First-principles data

| crystal | symmetry | functional | result | experimental value |
|---|---|---|---|---|
| tetragonal Fe8Al | I4/mmm | DFT (r2SCAN) | ρ_calc 7.34 g/cm^3; energy relative to the most stable decomposition products 28 meV/atom; cohesive energy (E_coh) 4.61 eV/atom; D(EF) 0.62 per eV per atom | - |
| orthorhombic BaRuO4 | Pnma | DFT (r2SCAN) | ρ_calc 5.06 g/cm^3; energy relative to the most stable decomposition products 18 meV/atom; cohesive energy (E_coh) 5.08 eV/atom | - |
| Ba3Pd2S | Pmmn | DFT (r2SCAN) | ρ_calc 5.71 g/cm^3; energy relative to the most stable decomposition products 28 meV/atom; cohesive energy (E_coh) 4.05 eV/atom; D(EF) 0.08 per eV per atom | - |
| double perovskite Ba2MnWO6 | Fm-3m | r2SCAN+U | ρ_calc 7.28 g/cm^3; energy relative to the most stable decomposition products -59 meV/atom | - |
| W2Re2C | P-3m1 | DFT (r2SCAN) | ρ_calc 18.55 g/cm^3; energy relative to the most stable decomposition products 203 meV/atom; cohesive energy (E_coh) 7.60 eV/atom; D(EF) 0.49 per eV per atom | - |
| MgAg3 | P63/mmc | DFT (r2SCAN) | ρ_calc 8.27 g/cm^3; energy relative to the most stable decomposition products -6 meV/atom; cohesive energy (E_coh) 2.71 eV/atom; D(EF) 0.24 per eV per atom | - |
| columbite MgNb2O6 | - | DFT (r2SCAN) | ρ_calc 4.98 g/cm^3; energy relative to the most stable decomposition products -57 meV/atom; cohesive energy (E_coh) 6.51 eV/atom | density = 4.99 g/cm³ (magnocolumbite) |
| hexagonal YAlO3 | P6_3cm | DFT (r2SCAN) | ρ_calc 4.66 g/cm^3; energy relative to the most stable decomposition products 98 meV/atom; cohesive energy (E_coh) 6.79 eV/atom | YAlO3 (orthorhombic perovskite, Pnma): density = 5.35 g/cm³ |
| orthorhombic YAlB4 | Cmmm | DFT (r2SCAN) | ρ_calc 4.32 g/cm^3; energy relative to the most stable decomposition products 15 meV/atom; cohesive energy (E_coh) 5.95 eV/atom; D(EF) 0.12 per eV per atom | - |
| Tl2CuCdScTe4 | Cm | DFT (r2SCAN) | ρ_calc 6.88 g/cm^3; energy relative to the most stable decomposition products 8 meV/atom; cohesive energy (E_coh) 3.15 eV/atom | - |
| tetragonal ZrSi | I4_1/amd | DFT (r2SCAN) | ρ_calc 5.62 g/cm^3; energy relative to the most stable decomposition products 10 meV/atom; cohesive energy (E_coh) 6.15 eV/atom; D(EF) 0.27 per eV per atom | ZrSi (B27 orthorhombic, Pnma): density = 5.56 g/cm³ |
| Li8CuAg2AuSb4 | I-42m | DFT (r2SCAN) | ρ_calc 6.11 g/cm^3; energy relative to the most stable decomposition products 16 meV/atom; cohesive energy (E_coh) 2.76 eV/atom | - |
| triclinic Y2Ti2O7 | P-1 | DFT (r2SCAN) | ρ_calc 4.85 g/cm^3; energy relative to the most stable decomposition products -24 meV/atom; cohesive energy (E_coh) 7.07 eV/atom | Y2Ti2O7 (Fd-3m): density = 5030 kg/m³ |
| rhombohedral NaTaO3 | R3c | DFT (r2SCAN) | ρ_calc 7.07 g/cm^3; cohesive energy (E_coh) 6.41 eV/atom | NaTaO3 (perovskite type, Pnma): density = 7.119 g/cm³ (X-ray cell volume) |
| trigonal Si6As8Se3 | P31m | r2SCAN+D4 | ρ_calc 3.98 g/cm^3; energy relative to the most stable decomposition products 118 meV/atom | - |
| tetragonal ZrTi2Nb4In | P4/mmm | DFT (r2SCAN) | ρ_calc 7.45 g/cm^3; energy relative to the most stable decomposition products 31 meV/atom; cohesive energy (E_coh) 5.48 eV/atom; D(EF) 1.14 per eV per atom | - |
| normal spinel MgAl2O4 | - | DFT (r2SCAN) | ρ_calc 3.58 g/cm^3; energy relative to the most stable decomposition products -41 meV/atom; cohesive energy (E_coh) 6.15 eV/atom | density = 3.58 g/cm³ (spinel, transparent ceramic), cohesive energy = 6.101 eV per atom |
| Y3InN2 | P63/mmc | DFT (r2SCAN) | ρ_calc 5.98 g/cm^3; energy relative to the most stable decomposition products 49 meV/atom; cohesive energy (E_coh) 5.53 eV/atom; D(EF) 0.32 per eV per atom | - |
| AgI-IV | - | r2SCAN+D4 | ρ_calc 6.13 g/cm^3 | AgI (iodargyrite, P63mc): density = 5.69 g/cm³ |
| tetragonal Sc4RuGa3 | P4/mmm | DFT (r2SCAN) | ρ_calc 5.62 g/cm^3; energy relative to the most stable decomposition products 11 meV/atom; cohesive energy (E_coh) 4.55 eV/atom; D(EF) 0.35 per eV per atom | - |
| monoclinic Sc3Zr3TaN8 | P2/m | DFT (r2SCAN) | ρ_calc 6.36 g/cm^3; energy relative to the most stable decomposition products 54 meV/atom; cohesive energy (E_coh) 6.90 eV/atom; D(EF) 0.19 per eV per atom | - |
| monoclinic FeO2 | C2/m | r2SCAN+U | ρ_calc 4.42 g/cm^3; energy relative to the most stable decomposition products 175 meV/atom | - |
| SrBe2Si2O7 | Pmn21 | DFT (r2SCAN) | ρ_calc 3.56 g/cm^3; energy relative to the most stable decomposition products -8 meV/atom; cohesive energy (E_coh) 6.35 eV/atom | - |
| cubic CdHf3N4 | Pm-3m | DFT (r2SCAN) | ρ_calc 12.22 g/cm^3; energy relative to the most stable decomposition products 298 meV/atom; cohesive energy (E_coh) 6.26 eV/atom; D(EF) 0.16 per eV per atom | - |